Simulation summary

At the GGA-PBEsol level, polar orthorhombic (Pca21) HfO2 with Gd on 12.5% of the cation sites and compensating vacancies on 3.12% of the O sites ((111) film at +2% biaxial strain, one quasi-random Hf28Gd4O62 cell, single domain, axis 1 the long one and 3 along the polarization as counted from fluorite) (remark: not checked against measurements) shows a piezoelectric coefficient e$_{31}$ of -1.15 C/m², a piezoelectric coefficient e$_{32}$ of -1.56 C/m², a piezoelectric coefficient e$_{15}$ of -0.12 C/m² and a piezoelectric coefficient e$_{24}$ of 1.15 C/m².
At the r2SCAN+rVV10 level, polar orthorhombic ZrO$_2$ (space group 29) with cation-site Gd at 6.25% and compensating O vacancies on 1.56% of the O sublattice ((001) film, -2% biaxial strain, Zr$_{30}$Gd$_2$O$_{63}$ SQS cell, single domain, axis 1 = long axis, axis 3 ∥ P (fluorite reference)) (remark: not checked against measurements) shows a piezoelectric coefficient e$_{31}$ of 1.96 C/m², a piezoelectric coefficient e$_{32}$ of -2.14 C/m², a piezoelectric coefficient e$_{15}$ of 0.23 C/m² and a piezoelectric coefficient e$_{24}$ of 1.29 C/m².
At the r2SCAN meta-GGA level, polar Pca2₁ Hf$_{0.5}$Zr$_{0.5}$O$_2$ with cation-site fractions of 6.25% Ge and 6.25% Ti (σ = 0, Hf$_{14}$Zr$_{14}$Ge$_2$Ti$_2$O$_{64}$ SQS (one configuration), monodomain, direction 1 = longest axis, direction 3 = +P defined from the fluorite structure) (remark: not checked against measurements) shows a piezoelectric coefficient e$_{31}$ of -5.23 C/m², a piezoelectric coefficient e$_{32}$ of -3.10 C/m², a piezoelectric coefficient e$_{15}$ of -0.63 C/m² and a piezoelectric coefficient e$_{24}$ of 0.49 C/m².
At the r2SCAN meta-GGA level, polar orthorhombic Hf$_{0.5}$Zr$_{0.5}$O$_2$ (space group 29) with cation-site Y at 18.8% and compensating O vacancies on 4.69% of the O sublattice (σ = 0, Hf$_{13}$Zr$_{13}$Y$_6$O$_{61}$ SQS (one configuration), monodomain, direction 1 = longest axis, direction 3 = +P defined from the fluorite structure) (remark: not checked against measurements; the polar phase is strongly distorted; a more distorted form of the stress-free polar phase is lower) shows a piezoelectric coefficient e$_{31}$ of -0.32 C/m², a piezoelectric coefficient e$_{32}$ of -0.79 C/m², a piezoelectric coefficient e$_{15}$ of 0.07 C/m² and a piezoelectric coefficient e$_{24}$ of 0.67 C/m².
According to DFT-LDA, polar orthorhombic (Pca21) ZrO2 with Sc on 9.38% of the cation sites and V on 9.38% of the cation sites (stress-free, one quasi-random Zr26Sc3V3O64 cell, single domain, axis 1 the long one and 3 along the polarization as counted from fluorite) (remark: not checked against measurements) has a piezoelectric coefficient e$_{31}$ of -3.17 C/m², a piezoelectric coefficient e$_{32}$ of -2.53 C/m², a piezoelectric coefficient e$_{15}$ of -0.30 C/m² and a piezoelectric coefficient e$_{24}$ of 0.66 C/m².
At the r2SCAN meta-GGA level, polar orthorhombic ZrO$_2$ (space group 29) with cation-site Sc at 6.25% and compensating O vacancies on 1.56% of the O sublattice ((001) film, -3% biaxial strain, Zr$_{30}$Sc$_2$O$_{63}$ SQS cell, single domain, axis 1 = long axis, axis 3 ∥ P (fluorite reference)) (remark: not checked against measurements) shows a piezoelectric coefficient e$_{31}$ of -0.34 C/m², a piezoelectric coefficient e$_{32}$ of -1.98 C/m², a piezoelectric coefficient e$_{15}$ of 0.04 C/m² and a piezoelectric coefficient e$_{24}$ of 0.92 C/m².
According to r2SCAN+rVV10, polar orthorhombic Hf$_{0.5}$Zr$_{0.5}$O$_2$ (space group 29) with cation-site Sb at 12.5% and compensating O vacancies on 3.12% of the O sublattice (σ = 0, Hf$_{14}$Zr$_{14}$Sb$_4$O$_{62}$ SQS (one configuration), monodomain, direction 1 = longest axis, direction 3 = +P defined from the fluorite structure) (remark: not checked against measurements) has a piezoelectric coefficient e$_{31}$ of -2.06 C/m², a piezoelectric coefficient e$_{32}$ of -1.77 C/m², a piezoelectric coefficient e$_{15}$ of -0.74 C/m² and a piezoelectric coefficient e$_{24}$ of 0.73 C/m².
According to r2SCAN+rVV10, polar orthorhombic ZrO$_2$ (space group 29) with cation-site Yb at 12.5% and compensating O vacancies on 3.12% of the O sublattice (σ = 0, Zr$_{28}$Yb$_4$O$_{62}$ SQS (one configuration), monodomain, direction 1 = longest axis, direction 3 = +P defined from the fluorite structure) (remark: not checked against measurements) has a piezoelectric coefficient e$_{31}$ of 0.10 C/m², a piezoelectric coefficient e$_{32}$ of -1.45 C/m², a piezoelectric coefficient e$_{15}$ of -0.16 C/m² and a piezoelectric coefficient e$_{24}$ of 1.08 C/m².
According to GGA-PBEsol, wurtzite-type AlN with calcium substituted on 33.3% and tantalum on 16.7% of the cation sites (single-domain, fully relaxed Al$_{24}$Ca$_{16}$Ta$_8$N$_{48}$ supercell, one special quasi-random structure) (remark: not checked against measurements) has a piezoelectric coefficient e$_{31}$ of -0.41 C/m², a piezoelectric coefficient e$_{15}$ of -0.27 C/m² and an effective thin-film piezoelectric coefficient e$_{31}$,f of -2.15 C/m².
At the DFT-LDA level, wurtzite ZnO alloyed with Be at 25% of the cation sites (single-domain, fully relaxed Zn$_{36}$Be$_{12}$O$_{48}$ supercell, one special quasi-random structure) (remark: not checked against measurements) shows a piezoelectric coefficient e$_{31}$ of -0.62 C/m², a piezoelectric coefficient e$_{15}$ of -0.46 C/m² and an effective thin-film piezoelectric coefficient e$_{31}$,f of -1.14 C/m².
According to r2SCAN meta-GGA, ZrO$_2$:Y (Pca2₁, Y on 12.5% of cation sites, 3.12% of O sites vacant for charge balance), dopants filling adjacent (010) cation planes in turn (mechanically free, Zr$_{28}$Y$_4$O$_{62}$ cell, monodomain, long axis as 1, polarization as 3, sign of P taken from the fluorite reference) (remark: not checked against measurements; the polar phase is strongly distorted) has a piezoelectric coefficient e$_{31}$ of -0.71 C/m², a piezoelectric coefficient e$_{32}$ of -1.13 C/m², a piezoelectric coefficient e$_{15}$ of 0.00 C/m² and a piezoelectric coefficient e$_{24}$ of 0.81 C/m².
According to r2SCAN+rVV10, polar orthorhombic (Pca21) Hf0.5Zr0.5O2 with Mg on 3.12% of the cation sites and compensating vacancies on 1.56% of the O sites ((001) film at -3% biaxial strain, one quasi-random Zr16Hf15MgO63 cell, single domain, axis 1 the long one and 3 along the polarization as counted from fluorite) (remark: not checked against measurements) has a piezoelectric coefficient e$_{31}$ of -0.21 C/m², a piezoelectric coefficient e$_{32}$ of -1.87 C/m², a piezoelectric coefficient e$_{15}$ of 0.08 C/m² and a piezoelectric coefficient e$_{24}$ of 0.91 C/m².
At the r2SCAN meta-GGA level, Hf$_{0.5}$Zr$_{0.5}$O$_2$ in the polar orthorhombic (Pca2₁) phase with anion-site N (6.25%) and compensating vacancies on 3.12% of the O sites (σ = 0, Hf$_{16}$Zr$_{16}$O$_{58}$N$_4$ SQS (one configuration), monodomain, direction 1 = longest axis, direction 3 = +P defined from the fluorite structure) (remark: not checked against measurements) shows a piezoelectric coefficient e$_{31}$ of -0.66 C/m², a piezoelectric coefficient e$_{32}$ of -1.08 C/m², a piezoelectric coefficient e$_{15}$ of -0.08 C/m² and a piezoelectric coefficient e$_{24}$ of 0.93 C/m².
According to DFT-LDA, wurtzite Al0.75Sc0.25N with Ti on 12.5% of the cation sites and compensating vacancies on 4.17% of the cation sites (stress-free, one quasi-random Al28Sc12Ti6N48 cell, single domain) (remark: not checked against measurements) has a piezoelectric coefficient e$_{31}$ of -1.18 C/m², a piezoelectric coefficient e$_{15}$ of -0.12 C/m² and an effective thin-film piezoelectric coefficient e$_{31}$,f of -8.66 C/m².
At the GGA-PBEsol level, the polar orthorhombic Pca21 phase of ZrO$_2$ in which strontium replaces 6.25% of the cations, filling consecutive cation planes normal to c one at a time, and 3.12% of the oxygen atoms are removed for charge balance (mechanically free, Zr$_{30}$Sr$_2$O$_{62}$ cell, monodomain, long axis as 1, polarization as 3, sign of P taken from the fluorite reference) (remark: not checked against measurements) shows a piezoelectric coefficient e$_{31}$ of -0.59 C/m², a piezoelectric coefficient e$_{32}$ of -2.28 C/m², a piezoelectric coefficient e$_{15}$ of -0.10 C/m² and a piezoelectric coefficient e$_{24}$ of 0.71 C/m².
According to HSE06 hybrid DFT, Ti-doped polar orthorhombic ZrO$_2$ (Pca2₁) with Ti on 18.8% of cation sites (σ = 0, Zr$_{26}$Ti$_6$O$_{64}$ SQS (one configuration), monodomain, direction 1 = longest axis, direction 3 = +P defined from the fluorite structure) (remark: not checked against measurements) has a piezoelectric coefficient e$_{31}$ of -4.32 C/m², a piezoelectric coefficient e$_{32}$ of -2.57 C/m², a piezoelectric coefficient e$_{15}$ of -0.83 C/m² and a piezoelectric coefficient e$_{24}$ of 0.46 C/m².
At the r2SCAN+rVV10 level, wurtzite AlN alloyed with B at 16.7% of the cation sites ((0001)-oriented film at -1% biaxial strain, single Al$_{40}$B$_8$N$_{48}$ special quasirandom structure, monodomain) (remark: not checked against measurements) shows a piezoelectric coefficient e$_{31}$ of -0.51 C/m², a piezoelectric coefficient e$_{15}$ of -0.26 C/m² and an effective thin-film piezoelectric coefficient e$_{31}$,f of -0.73 C/m².
At the r2SCAN meta-GGA level, polar orthorhombic Hf$_{0.5}$Zr$_{0.5}$O$_2$ (space group 29) with cation-site Y at 12.5% and compensating O vacancies on 3.12% of the O sublattice (σ = 0, Hf$_{14}$Zr$_{14}$Y$_4$O$_{62}$ SQS (one configuration), monodomain, direction 1 = longest axis, direction 3 = +P defined from the fluorite structure) (remark: not checked against measurements) shows a piezoelectric coefficient e$_{31}$ of -0.20 C/m², a piezoelectric coefficient e$_{32}$ of -1.07 C/m², a piezoelectric coefficient e$_{15}$ of 0.16 C/m² and a piezoelectric coefficient e$_{24}$ of 0.71 C/m².
At the HSE06 hybrid DFT level, polar orthorhombic (Pca21) Hf0.5Zr0.5O2 with Y on 6.25% of the cation sites, Sc on 6.25% of the cation sites and compensating vacancies on 3.12% of the O sites (stress-free, one quasi-random Hf14Zr14Y2Sc2O62 cell, single domain, axis 1 the long one and 3 along the polarization as counted from fluorite) (remark: not checked against measurements; the polar phase is strongly distorted) shows a piezoelectric coefficient e$_{31}$ of 3.33 C/m², a piezoelectric coefficient e$_{32}$ of -0.84 C/m², a piezoelectric coefficient e$_{15}$ of 0.13 C/m² and a piezoelectric coefficient e$_{24}$ of 0.83 C/m².
At the r2SCAN meta-GGA level, polar orthorhombic ZrO$_2$ (space group 29) with cation-site La at 6.25% and compensating O vacancies on 1.56% of the O sublattice ((001) film, -3% biaxial strain, Zr$_{30}$La$_2$O$_{63}$ SQS cell, single domain, axis 1 = long axis, axis 3 ∥ P (fluorite reference)) (remark: not checked against measurements) shows a piezoelectric coefficient e$_{31}$ of -0.55 C/m², a piezoelectric coefficient e$_{32}$ of -1.82 C/m², a piezoelectric coefficient e$_{15}$ of -0.01 C/m² and a piezoelectric coefficient e$_{24}$ of 0.81 C/m².
According to DFT-LDA, polar orthorhombic Hf$_{0.5}$Zr$_{0.5}$O$_2$ (space group 29) with cation-site Er at 12.5% and compensating O vacancies on 3.12% of the O sublattice (σ = 0, Hf$_{14}$Zr$_{14}$Er$_4$O$_{62}$ SQS (one configuration), monodomain, direction 1 = longest axis, direction 3 = +P defined from the fluorite structure) (remark: not checked against measurements) has a piezoelectric coefficient e$_{31}$ of 0.61 C/m², a piezoelectric coefficient e$_{32}$ of -1.05 C/m², a piezoelectric coefficient e$_{15}$ of 0.31 C/m² and a piezoelectric coefficient e$_{24}$ of 0.94 C/m².
At the GGA-PBEsol level, polar orthorhombic HfO$_2$ (space group 29) with cation-site Gd at 6.25% and compensating O vacancies on 1.56% of the O sublattice ((001) film, -3% biaxial strain, Hf$_{30}$Gd$_2$O$_{63}$ SQS cell, single domain, axis 1 = long axis, axis 3 ∥ P (fluorite reference)) (remark: not checked against measurements) shows a piezoelectric coefficient e$_{31}$ of -0.49 C/m², a piezoelectric coefficient e$_{32}$ of -1.58 C/m², a piezoelectric coefficient e$_{15}$ of 0.09 C/m² and a piezoelectric coefficient e$_{24}$ of 0.86 C/m².
According to DFT-LDA, wurtzite AlN with Sc on 41.7% of the cation sites ((0001) film at +2% biaxial strain, one quasi-random Al28Sc20N48 cell, single domain) (remark: not checked against measurements) has a piezoelectric coefficient e$_{31}$ of -1.09 C/m², a piezoelectric coefficient e$_{15}$ of -0.09 C/m² and an effective thin-film piezoelectric coefficient e$_{31}$,f of -9.48 C/m².
At the r2SCAN+rVV10 level, polar Pca2₁ Hf$_{0.5}$Zr$_{0.5}$O$_2$ with cation-site fractions of 12.5% Al and 12.5% Nb (σ = 0, Hf$_{12}$Zr$_{12}$Al$_4$Nb$_4$O$_{64}$ SQS (one configuration), monodomain, direction 1 = longest axis, direction 3 = +P defined from the fluorite structure) (remark: not checked against measurements) shows a piezoelectric coefficient e$_{31}$ of -3.47 C/m², a piezoelectric coefficient e$_{32}$ of -2.13 C/m², a piezoelectric coefficient e$_{15}$ of -0.61 C/m² and a piezoelectric coefficient e$_{24}$ of 0.57 C/m².